DFT results

According to r2SCAN+rVV10, an O atom (in MoO2; bonded to Mo) of the adsorbed product of the step MoO2Cl* → MoO2* + Cl* (earlier: MoO2Cl2 dissociates at its bond to Cl) on Ru(0001) (clean surface) (areal coverage of 0.99 per square nanometer) (remark: the product may have lower forms) has a bonded O–Mo distance of 1.70 Å and a z − z(top heavy atom of the adsorbate-free surface) of 3.4 Å. According to r2SCAN+rVV10, an O atom (bonded to Mo) of intact adsorbed MoOCl4 on Cu(111) (clean surface) (areal coverage of 1.14 per square nanometer) (remark: at best metastable, as a reacted form is lower) has a bonded O–Mo distance of 1.65 Å and a z − z(top heavy atom of the adsorbate-free surface) of 4.5 Å. At the r2SCAN+rVV10 level, an O atom (bonded to Mo) of intact adsorbed MoO2Cl2 on F-terminated m-HfO₂(-111) (18.3 F nm⁻²) (areal coverage of 0.76 per square nanometer) (remark: the surface is metastable, as it has a lower form; a bond of the surface opens) shows a bonded O–Mo distance of 1.66 Å and a z − z(top heavy atom of the adsorbate-free surface) of 1.2 Å. According to r2SCAN+rVV10, an O atom (bonded to Mo) of intact adsorbed MoOCl4 on amorphous SiO₂ with a surface OH density of 4.1 nm⁻² (areal coverage of 0.69 per square nanometer) (remark: one small patch, and a learned potential made the glass; the surface is metastable, as it has a lower form) has a bonded O–Mo distance of 1.65 Å and a z − z(top heavy atom of the adsorbate-free surface) of 3.9 Å. At the r2SCAN+rVV10 level, an O atom (bonded to Mo) of intact adsorbed MoO2Cl2 on Si(100)-(2×1), with one F on each dimer atom (coverage 0.85 per nm²) (remark: a bond of the surface opens) shows a bonded O–Mo distance of 1.66 Å and a z − z(top heavy atom of the adsorbate-free surface) of 1.3 Å. At the r2SCAN+rVV10 level, an O atom (in MoO2; bonded to Mo, and to Ti of the surface; one of 2 alike) of the adsorbed product of the step MoO2Cl* → MoO2* + Cl* (earlier: MoO2Cl2 dissociates at its bond to Cl) on clean (100)-oriented TiN surface (areal coverage of 0.86 per square nanometer) (remark: the product may have lower forms) shows a bonded O–Mo distance of 1.85 Å, an oxygen–titanium bond distance to the surface of 1.97 Å and a z − z(top heavy atom of the adsorbate-free surface) of 2.0 Å. According to r2SCAN+rVV10, an O atom (in ClMoO2; bonded to Mo) of the adsorbed product of the step O-H* + MoO2Cl2 → O-MoO2Cl* + HCl on hydroxylated (010) face of beta-Ga₂O₃ bearing 5.8 terminal and 5.8 bridging OH groups per square nanometer (areal coverage of 0.73 per square nanometer) (remark: the product may have lower forms) has a bonded O–Mo distance of 1.68 Å and a z − z(top heavy atom of the adsorbate-free surface) of 0.5 Å. At the r2SCAN+rVV10 level, an O atom (in ClMoO2; bonded to Mo) of the adsorbed product of the step MoO2Cl2 → MoO2Cl* + Cl* on bare wurtzite ZnO(10-10) (coverage 0.75 per nm²) (remark: the product may have lower forms) shows a bonded O–Mo distance of 1.66 Å and a z − z(top heavy atom of the adsorbate-free surface) of 2.8 Å.